Calculated properties

formula	system	functional	remark	¹⁷O NMR quadrupolar coupling parameter C_Q [MHz]	asymmetry η_Q of the quadrupole coupling tensor
amorphous-phase InGaZnO4	O atom (of a hydroxyl; neighbours In at 2.13 Å (which has 5 O), In at 2.19 Å (6 O); H at 0.979 Å; 0.98 Å from the defect) at interstitial H (charge +1; as a hydroxyl; nearest metals Zn at 2.3 Å, In at 2.5 Å, In at 2.6 Å, Ga at 2.8 Å and Zn at 3.0 Å)	HSE06 on r2SCAN geometries	such values missed their lab check; a learned potential made the glass; the sign means little, as η is near 1	6.22	0.92